Relaxed structures from a DFT study of Pt at the Σ9 (221)[1-10] symmetric tilt grain boundary in bcc Mo

They can include metastable forms and reference structures, such as a clean host or a free molecule. Learned potentials proposed many of the starting structures, and made any amorphous part.

A periodic cell (Mo143Pt), relaxed in r2SCAN with the first 21 atoms held:
144
Lattice="6.6838 6.6838 0 -6.6838 6.6838 0 0 0 25.7116" pbc="T T T"
Mo -2.228 5.874 0.525
Mo 2.228 5.874 0.525
Mo 0 12.558 0.525
Mo 0 4.36 0.55
Mo -2.228 11.044 0.55
Mo 2.228 11.044 0.55
Mo -2.228 2.847 0.97
Mo 2.228 2.847 0.97
Mo 0 9.531 0.97
Mo 0 1.44 1.784
Mo -2.228 8.124 1.784
Mo 2.228 8.124 1.784
Mo -2.228 5.255 23.908
Mo 2.228 5.255 23.908
Mo 0 11.939 23.908
Mo -4.456 6.87 24.622
Mo 0 6.87 24.622
Mo 4.456 6.87 24.622
Mo 0 1.664 24.924
Mo -2.228 8.348 24.924
Mo 2.228 8.348 24.924
Mo -4.455 6.61 2.279
Mo 0 6.611 2.276
Mo 4.456 6.61 2.277
Mo -2.227 5.045 2.837
Mo 2.228 5.045 2.838
Mo -0.002 11.729 2.837
Mo 2.228 10.281 3.249
Mo 0.001 3.597 3.25
Mo -2.229 10.281 3.25
Mo -4.456 8.799 3.806
Mo -0.001 8.799 3.806
Mo 4.457 8.799 3.805
Mo 0 0.645 4.367
Mo -2.229 7.329 4.367
Mo 2.227 7.329 4.366
Mo -4.456 5.826 4.874
Mo 0 5.826 4.877
Mo 4.456 5.827 4.877
Mo -2.228 4.334 5.39
Mo 2.227 4.335 5.392
Mo -0.001 11.019 5.39
Mo 0.003 2.849 5.92
Mo -2.23 9.534 5.92
Mo 2.228 9.532 5.916
Mo -0.003 8.049 6.439
Mo 4.457 8.049 6.439
Mo -4.457 8.051 6.442
Mo -2.23 6.559 6.976
Mo 2.228 6.557 6.976
Mo 0.001 13.243 6.976
Mo -4.455 5.075 7.503
Mo 0.002 5.073 7.503
Mo 4.455 5.074 7.503
Mo -2.222 3.582 8.007
Mo 2.228 3.584 8.023
Mo -0.005 10.266 8.007
Mo 0.004 2.104 8.537
Mo -2.233 8.789 8.536
Mo 2.228 8.788 8.517
Mo -4.456 7.296 9.077
Mo -0.007 7.287 9.076
Mo 4.463 7.287 9.076
Mo -2.227 5.809 9.598
Mo 2.229 5.817 9.597
Mo -0.001 12.493 9.598
Mo 2.228 11.011 10.117
Mo -0.006 4.342 10.173
Mo -2.222 11.026 10.173
Mo -2.224 2.839 10.615
Mo 2.228 2.858 10.647
Mo -0.006 9.524 10.614
Mo 2.228 8.093 11.025
Mo 0 1.43 11.063
Mo -2.226 8.113 11.062
Mo -4.456 6.506 11.722
Mo -0.008 6.491 11.765
Mo 4.466 6.49 11.768
Mo -2.287 4.969 12.077
Mo 2.228 5.048 12.085
Mo 0.061 11.653 12.077
Mo 0.021 0.769 13.382
Mo -2.181 2.293 13.374
Mo 2.227 2.317 13.412
Mo -2.248 7.451 13.381
Mo 2.228 7.585 13.372
Mo -0.049 8.977 13.373
Mo 0.008 3.841 13.843
Mo -2.238 10.525 13.844
Pt 2.227 10.655 13.776
Mo 2.228 5.273 14.632
Mo -2.176 5.251 14.683
Mo -0.053 11.935 14.682
Mo -4.456 6.724 15.125
Mo 0.018 6.788 15.138
Mo 4.438 6.789 15.138
Mo 0.01 1.634 15.688
Mo -2.239 8.318 15.687
Mo 2.227 8.334 15.717
Mo -2.22 3.086 16.113
Mo 2.228 3.08 16.109
Mo -0.009 9.77 16.112
Mo -4.456 4.564 16.663
Mo 0.014 4.566 16.663
Mo 4.441 4.566 16.662
Mo -2.222 6.039 17.229
Mo 2.227 6.035 17.222
Mo -0.009 12.723 17.229
Mo -4.457 7.53 17.726
Mo -0.002 7.538 17.734
Mo 4.457 7.538 17.734
Mo -0.002 2.346 18.248
Mo -2.228 9.03 18.247
Mo 2.227 9.03 18.258
Mo -2.225 3.829 18.774
Mo 2.227 3.821 18.779
Mo -0.004 10.511 18.774
Mo -4.457 5.313 19.305
Mo 0.004 5.311 19.301
Mo 4.449 5.31 19.301
Mo -0.001 0.118 19.833
Mo -2.228 6.802 19.833
Mo 2.227 6.803 19.834
Mo -4.456 8.285 20.358
Mo -0.001 8.286 20.36
Mo 4.457 8.286 20.36
Mo -0.002 3.094 20.871
Mo -2.227 9.778 20.871
Mo 2.227 9.78 20.871
Mo -2.228 4.571 21.391
Mo 2.227 4.569 21.391
Mo -0.001 11.256 21.391
Mo -4.457 6.07 21.938
Mo 0 6.069 21.938
Mo 4.455 6.069 21.937
Mo -0.001 0.862 22.45
Mo -2.229 7.546 22.449
Mo 2.227 7.547 22.448
Mo -2.23 2.343 23.011
Mo 2.228 2.344 23.009
Mo 0 9.027 23.012
Mo -0.002 3.827 23.496
Mo -2.229 10.511 23.496
Mo 2.227 10.511 23.494

A slab (Mo143Pt), relaxed in r2SCAN with the first 21 atoms held:
144
Lattice="6.6838 6.6838 0 -6.6838 6.6838 0 0 0 37.46" pbc="T T F"
Mo -2.228 5.254 17.166
Mo 2.228 5.254 17.166
Mo 0 11.938 17.166
Mo -4.456 6.879 17.912
Mo 0 6.879 17.912
Mo 4.456 6.879 17.912
Mo 0 1.674 18.195
Mo -2.228 8.359 18.195
Mo 2.228 8.358 18.195
Mo 0 4.345 19.529
Mo -2.228 5.859 19.489
Mo 2.228 5.86 19.489
Mo -2.228 11.029 19.529
Mo 2.228 11.029 19.529
Mo 0 12.543 19.489
Mo -2.228 2.831 19.951
Mo 2.228 2.831 19.951
Mo 0 9.515 19.951
Mo 0 1.417 20.765
Mo -2.228 8.102 20.765
Mo 2.228 8.101 20.765
Mo 0 0.928 6.494
Mo -2.228 7.612 6.494
Mo 2.228 7.612 6.494
Mo -2.228 2.349 6.952
Mo 2.228 2.349 6.951
Mo 0 9.033 6.951
Mo 0 3.864 7.423
Mo -2.228 10.548 7.424
Mo 2.228 10.548 7.424
Mo -2.228 5.33 7.858
Mo 2.228 5.33 7.858
Mo 0 12.014 7.858
Mo -4.456 6.791 8.299
Mo 0 6.791 8.299
Mo 4.456 6.791 8.299
Mo 0 1.588 8.868
Mo -2.228 8.271 8.868
Mo 2.228 8.271 8.868
Mo -2.228 3.065 9.406
Mo 2.228 3.065 9.406
Mo 0 9.749 9.406
Mo -4.456 4.556 9.91
Mo 0 4.556 9.91
Mo 4.456 4.556 9.91
Mo -2.228 6.049 10.45
Mo 2.228 6.049 10.45
Mo 0 12.733 10.45
Mo -4.456 7.538 10.977
Mo 0 7.538 10.977
Mo 4.456 7.538 10.977
Mo 0 2.344 11.538
Mo -2.228 9.028 11.538
Mo 2.228 9.028 11.538
Mo -2.228 3.833 12.051
Mo 2.228 3.833 12.051
Mo 0 10.516 12.051
Mo -4.456 5.325 12.56
Mo 0 5.325 12.56
Mo 4.456 5.325 12.56
Mo 0 0.122 13.098
Mo -2.228 6.806 13.098
Mo 2.228 6.806 13.098
Mo -4.456 8.283 13.627
Mo 0 8.284 13.627
Mo 4.456 8.283 13.627
Mo 0 3.094 14.129
Mo -2.228 9.777 14.129
Mo 2.228 9.777 14.129
Mo -2.228 4.567 14.645
Mo 2.228 4.567 14.645
Mo 0 11.252 14.645
Mo -4.456 6.059 15.197
Mo 0 6.059 15.197
Mo 4.456 6.059 15.197
Mo 0 0.858 15.713
Mo -2.228 7.542 15.712
Mo 2.228 7.542 15.712
Mo -2.228 2.339 16.265
Mo 2.228 2.338 16.265
Mo 0 9.022 16.264
Mo 0 3.827 16.749
Mo -2.228 10.511 16.749
Mo 2.228 10.511 16.749
Mo -4.455 6.591 21.265
Mo 0 6.592 21.267
Mo 4.455 6.591 21.265
Mo -2.228 5.026 21.814
Mo 2.229 5.026 21.814
Mo 0 11.712 21.814
Mo 0 3.577 22.232
Mo -2.225 10.26 22.23
Mo 2.226 10.26 22.23
Mo -4.456 8.781 22.793
Mo 0 8.78 22.794
Mo 4.456 8.781 22.793
Mo 0 0.634 23.341
Mo -2.226 7.315 23.349
Mo 2.227 7.314 23.349
Mo -4.457 5.815 23.849
Mo 0 5.811 23.845
Mo 4.458 5.815 23.849
Mo -2.228 4.327 24.362
Mo 2.229 4.327 24.362
Mo 0.001 11.01 24.366
Mo 0.001 2.843 24.902
Mo -2.226 9.535 24.896
Mo 2.227 9.535 24.896
Mo -4.452 8.042 25.412
Mo 0.001 8.047 25.419
Mo 4.454 8.042 25.412
Mo -2.224 6.552 25.93
Mo 2.226 6.552 25.93
Mo 0.001 13.236 25.932
Mo -4.452 5.059 26.486
Mo 0.001 5.054 26.48
Mo 4.453 5.059 26.486
Mo -2.236 3.568 27.023
Mo 2.238 3.568 27.023
Mo 0.001 10.254 27.035
Mo 0.001 2.084 27.549
Mo -2.229 8.77 27.55
Mo 2.23 8.77 27.55
Mo -4.44 7.264 28.07
Mo 0.001 7.278 28.057
Mo 4.441 7.264 28.07
Mo 0.001 12.488 28.526
Mo -2.216 5.788 28.584
Mo 2.218 5.788 28.584
Mo 0.001 4.294 29.152
Mo -2.195 11.01 29.17
Mo 2.197 11.01 29.17
Mo -2.22 2.841 29.598
Mo 2.222 2.841 29.598
Mo 0.001 9.522 29.632
Mo 0.001 1.355 30.013
Mo -2.231 8.083 30.052
Mo 2.233 8.083 30.052
Mo -4.343 6.567 30.536
Mo 0.001 6.56 30.503
Mo 4.345 6.567 30.536
Mo -2.21 5.137 30.963
Mo 2.212 5.137 30.963
Pt 0.001 11.995 31.03

A slab (Mo143Pt), relaxed in r2SCAN with the first 21 atoms held:
144
Lattice="6.6838 6.6838 0 -6.6838 6.6838 0 0 0 37.46" pbc="T T F"
Mo -2.228 5.254 17.166
Mo 2.228 5.254 17.166
Mo 0 11.938 17.166
Mo -4.456 6.879 17.912
Mo 0 6.879 17.912
Mo 4.456 6.879 17.912
Mo 0 1.674 18.195
Mo -2.228 8.359 18.195
Mo 2.228 8.358 18.195
Mo 0 4.345 19.529
Mo -2.228 5.859 19.489
Mo 2.228 5.86 19.489
Mo -2.228 11.029 19.529
Mo 2.228 11.029 19.529
Mo 0 12.543 19.489
Mo -2.228 2.831 19.951
Mo 2.228 2.831 19.951
Mo 0 9.515 19.951
Mo 0 1.417 20.765
Mo -2.228 8.102 20.765
Mo 2.228 8.101 20.765
Mo 0 0.93 6.495
Mo -2.228 7.614 6.495
Mo 2.228 7.614 6.495
Mo -2.228 2.351 6.952
Mo 2.228 2.351 6.952
Mo 0 9.035 6.952
Mo 0 3.866 7.425
Mo -2.228 10.549 7.425
Mo 2.228 10.549 7.425
Mo -2.228 5.331 7.859
Mo 2.228 5.332 7.859
Mo 0 12.015 7.859
Mo -4.456 6.792 8.299
Mo 0 6.793 8.3
Mo 4.456 6.793 8.3
Mo 0 1.589 8.869
Mo -2.228 8.273 8.869
Mo 2.228 8.273 8.869
Mo -2.228 3.066 9.407
Mo 2.228 3.066 9.407
Mo 0 9.75 9.407
Mo -4.456 4.557 9.911
Mo 0 4.557 9.911
Mo 4.456 4.557 9.911
Mo -2.228 6.05 10.451
Mo 2.228 6.05 10.451
Mo 0 12.734 10.451
Mo -4.456 7.539 10.978
Mo 0 7.54 10.978
Mo 4.456 7.54 10.978
Mo 0 2.345 11.539
Mo -2.228 9.029 11.539
Mo 2.228 9.029 11.539
Mo -2.228 3.834 12.051
Mo 2.228 3.834 12.051
Mo 0 10.517 12.051
Mo -4.456 5.326 12.56
Mo 0 5.326 12.56
Mo 4.456 5.326 12.56
Mo 0 0.123 13.099
Mo -2.228 6.807 13.099
Mo 2.228 6.807 13.099
Mo -4.456 8.285 13.628
Mo 0 8.284 13.628
Mo 4.456 8.284 13.628
Mo 0 3.094 14.13
Mo -2.228 9.778 14.13
Mo 2.228 9.778 14.13
Mo -2.228 4.568 14.646
Mo 2.228 4.568 14.645
Mo 0 11.252 14.646
Mo -4.456 6.06 15.197
Mo 0 6.059 15.197
Mo 4.456 6.059 15.197
Mo 0 0.858 15.712
Mo -2.228 7.542 15.712
Mo 2.228 7.542 15.712
Mo -2.228 2.339 16.265
Mo 2.228 2.339 16.266
Mo 0 9.022 16.265
Mo 0 3.828 16.75
Mo -2.228 10.512 16.75
Mo 2.228 10.511 16.75
Mo -4.456 6.591 21.266
Mo 0 6.592 21.27
Mo 4.456 6.592 21.27
Mo -2.231 5.027 21.814
Mo 2.228 5.027 21.81
Mo 0.003 11.711 21.814
Mo -0.002 3.575 22.23
Mo -2.226 10.259 22.23
Mo 2.228 10.259 22.232
Mo -4.456 8.782 22.787
Mo 0.001 8.78 22.796
Mo 4.455 8.78 22.796
Mo 2.228 7.315 23.349
Mo 0.001 0.631 23.352
Mo -2.229 7.315 23.352
Mo 0.001 5.811 23.845
Mo 4.454 5.811 23.845
Mo -4.456 5.813 23.852
Mo -2.232 4.325 24.363
Mo 2.228 4.326 24.365
Mo 0.004 11.009 24.363
Mo -0.003 2.848 24.898
Mo -2.225 9.532 24.898
Mo 2.228 9.537 24.907
Mo -4.456 8.044 25.407
Mo 0.002 8.04 25.414
Mo 4.454 8.04 25.414
Mo -2.216 6.545 25.924
Mo 2.228 6.547 25.928
Mo -0.012 13.229 25.924
Mo -4.456 5.071 26.506
Mo -0.013 5.056 26.493
Mo 4.468 5.056 26.493
Mo -2.238 3.568 27.03
Mo 2.228 3.579 27.017
Mo 0.01 10.252 27.03
Mo 2.228 8.747 27.544
Mo -0.01 2.072 27.556
Mo -2.219 8.756 27.556
Mo -4.456 7.325 27.95
Mo 0.007 7.257 28.059
Mo 4.448 7.257 28.059
Mo -2.261 5.812 28.612
Mo 2.228 5.763 28.59
Mo 0.032 12.496 28.612
Mo -0.016 4.296 29.165
Mo 2.227 10.923 29.215
Mo -2.213 10.98 29.165
Mo 2.228 2.789 29.591
Mo -2.23 2.86 29.634
Mo 0.001 9.544 29.634
Mo -0.071 1.395 30.048
Mo -2.158 8.079 30.048
Mo 2.228 8.06 30.035
Mo 0.001 6.524 30.521
Mo 4.454 6.524 30.521
Pt -4.456 6.604 30.468
Mo 2.227 5.078 30.943
Mo -2.176 5.138 30.972
Mo -0.052 11.822 30.971

A slab (Mo143Pt), relaxed in r2SCAN with the first 21 atoms held:
144
Lattice="6.6838 6.6838 0 -6.6838 6.6838 0 0 0 37.46" pbc="T T F"
Mo -2.228 5.254 17.166
Mo 2.228 5.254 17.166
Mo 0 11.938 17.166
Mo -4.456 6.879 17.912
Mo 0 6.879 17.912
Mo 4.456 6.879 17.912
Mo 0 1.674 18.195
Mo -2.228 8.359 18.195
Mo 2.228 8.358 18.195
Mo 0 4.345 19.529
Mo -2.228 5.859 19.489
Mo 2.228 5.86 19.489
Mo -2.228 11.029 19.529
Mo 2.228 11.029 19.529
Mo 0 12.543 19.489
Mo -2.228 2.831 19.951
Mo 2.228 2.831 19.951
Mo 0 9.515 19.951
Mo 0 1.417 20.765
Mo -2.228 8.102 20.765
Mo 2.228 8.101 20.765
Mo 0 0.932 6.494
Mo -2.227 7.616 6.494
Mo 2.228 7.616 6.493
Mo -2.228 2.353 6.951
Mo 2.228 2.353 6.951
Mo 0.001 9.037 6.951
Mo 0.001 3.867 7.424
Mo -2.228 10.551 7.424
Mo 2.228 10.551 7.424
Mo -2.227 5.333 7.858
Mo 2.228 5.333 7.858
Mo 0 12.017 7.858
Mo -4.455 6.795 8.299
Mo 0.001 6.795 8.299
Mo 4.456 6.795 8.299
Mo 0 1.591 8.868
Mo -2.228 8.275 8.868
Mo 2.228 8.274 8.868
Mo -2.228 3.068 9.406
Mo 2.228 3.068 9.406
Mo 0 9.752 9.406
Mo -4.456 4.559 9.911
Mo 0 4.559 9.911
Mo 4.456 4.559 9.911
Mo -2.228 6.052 10.45
Mo 2.228 6.052 10.45
Mo 0 12.736 10.45
Mo -4.456 7.541 10.977
Mo 0 7.541 10.977
Mo 4.456 7.541 10.977
Mo 0 2.346 11.538
Mo -2.228 9.03 11.538
Mo 2.228 9.03 11.538
Mo -2.228 3.835 12.051
Mo 2.228 3.835 12.051
Mo 0 10.519 12.051
Mo -4.456 5.328 12.56
Mo 0 5.328 12.56
Mo 4.456 5.328 12.56
Mo 0 0.125 13.098
Mo -2.228 6.808 13.098
Mo 2.228 6.808 13.098
Mo -4.456 8.286 13.627
Mo 0 8.285 13.627
Mo 4.456 8.285 13.627
Mo 0 3.095 14.129
Mo -2.228 9.779 14.129
Mo 2.228 9.779 14.129
Mo -2.228 4.569 14.645
Mo 2.228 4.569 14.645
Mo 0 11.253 14.644
Mo -4.456 6.06 15.197
Mo 0 6.06 15.197
Mo 4.456 6.06 15.197
Mo 0 0.859 15.712
Mo -2.228 7.543 15.712
Mo 2.228 7.543 15.712
Mo -2.227 2.339 16.264
Mo 2.228 2.339 16.265
Mo 0 9.023 16.264
Mo 0 3.828 16.749
Mo -2.228 10.512 16.748
Mo 2.228 10.512 16.748
Mo -4.455 6.594 21.268
Mo 0 6.592 21.267
Mo 4.457 6.592 21.267
Mo -2.228 5.027 21.814
Mo 2.229 5.025 21.812
Mo 0.002 11.711 21.814
Mo 0.003 3.575 22.232
Mo -2.228 10.259 22.232
Mo 2.229 10.262 22.227
Mo -4.455 8.778 22.795
Mo 0.001 8.781 22.793
Mo 4.457 8.781 22.793
Mo 0.004 0.628 23.347
Mo -2.229 7.312 23.347
Mo 2.229 7.314 23.349
Mo 0.002 5.811 23.845
Mo 4.458 5.811 23.845
Mo -4.454 5.813 23.854
Mo -2.225 4.326 24.364
Mo 2.23 4.33 24.37
Mo 0.001 11.009 24.364
Mo 0.005 2.843 24.898
Mo -2.228 9.526 24.898
Mo 2.23 9.535 24.891
Mo -4.454 8.036 25.412
Mo -0.007 8.037 25.408
Mo 4.468 8.037 25.407
Mo -2.216 6.548 25.944
Mo 2.23 6.559 25.931
Mo -0.007 13.232 25.944
Mo -4.453 5.064 26.491
Mo 0.003 5.059 26.49
Mo 4.458 5.059 26.49
Mo -2.225 3.56 27.036
Mo 2.231 3.558 27.011
Mo 0.002 10.244 27.036
Mo 2.231 8.781 27.446
Mo 0.01 2.077 27.554
Mo -2.232 8.761 27.554
Mo -4.453 7.252 28.054
Mo 0.013 7.279 28.076
Mo 4.449 7.279 28.076
Mo -2.229 5.785 28.6
Mo 2.231 5.776 28.577
Mo 0.008 12.469 28.6
Mo 0.006 4.324 29.167
Mo 2.231 10.924 29.154
Mo -2.228 11.008 29.167
Mo -2.16 2.879 29.646
Mo 2.231 2.873 29.619
Mo -0.061 9.562 29.646
Pt 2.231 8.12 30.007
Mo 0.015 1.395 30.052
Mo -2.236 8.079 30.052
Mo -4.452 6.548 30.493
Mo -0.06 6.545 30.51
Mo 4.524 6.545 30.51
Mo 2.232 5.178 30.936
Mo -2.221 5.131 30.985
Mo 0 11.815 30.985
